First-principles data

In$_{2}$Se$_{3}$ monolayer (α-In$_{2}$Se$_{3}$ type), at -2% biaxial strain, uniform polarization reversal at fixed lattice, at the transition state by r2SCAN+rVV10 (remark: not checked against measurements) => shortest indium–selenium distance for 4-coordinate indium 2.52 Å, largest In–Se interatomic distance for In with 4 neighbours 2.64 Å, shortest indium–selenium distance for 6-coordinate indium 2.62 Å, largest In–Se interatomic distance for In with 6 neighbours 3.04 Å